DFT results

[r²SCAN+rVV10] CuHfNS (space group #166), As_S defect, 1 in 8: energy of substitution = 1.93 eV
[MACE-MPA-0 (machine-learned potential)] Mg6Ir2Ag (space group P-3m1): G_Hill = 29.87 GPa, isotropic Young's modulus in the Voigt–Reuss–Hill (VRH) scheme = 80.07 GPa, stiffness matrix element C11 = 153.5 GPa, stiffness matrix element C12 = 71.44 GPa, stiffness matrix element C13 = 41.59 GPa, stiffness matrix element C33 = 141.2 GPa